| formula | case | method | remark | result |
|---|---|---|---|---|
| the aqueous cleavage of the Si-N bond of Si(OSiH3)2(NH2)-NHSiH3 (a cluster model of silicon oxynitride) by H2F3⁻ | 3 further explicit waters, etchant at 1 mol/L, associative path | B3LYP-D4/C-PCM | this method missed its lab check; probably overstates the barrier, as another protonated group would leave first; ωB97M-V's Si-N barriers are far below those from measured etch rates | Gibbs free energy rise ΔG (25 °C, between the two barrier-defining points of ωB97M-V) 48.5 kJ/mol |
| 2×1-reconstructed Si(100) with each dimer atom terminated by one H | reaction Si-H* + CoCp2 → Si-C5H5* + CoH(C5H5) (ligand's swap with surface hydrogen), 1.18 nm² slab cell | HSE06-D3(BJ)//r²SCAN+rVV10 | not checked against measurements; a spin crossing wasn't calculated | overall barrier height, largest energy difference between any state and a later, higher one, counting desorption 1.79 eV |